* monoclinic Hf₃Mo₄N₇ (C2/m), lattice fixed to that of Hf₃V₄N₇: DFT-HSE06 calculated bandgap 0.0 eV